DFT results

Formula; Space group; Functional; Energy of mixing from YRhP and CeRhP in the I41md structure [meV/atom]
Rh₄YCe₃P₄; C2; PET-OMat-S (machine-learned potential); 2.243